Calculated properties

Within r2SCAN+U, UFr2Br6 [Fm-3m, #225] is found to have an effective density of valence states at 300 K of 1.8e+20 per cm³, a distance to the next valence band of its spin of 0.00 eV and a distance to the valence top of the other spin of 0.91 eV.